[HSE] La3ScO6 (R-3): calculated Eg = 5.64 eV
[HSE] BaSm5Al3Si9ON20 (P1) (remark: 4f levels left out): calculated Eg = 4.06 eV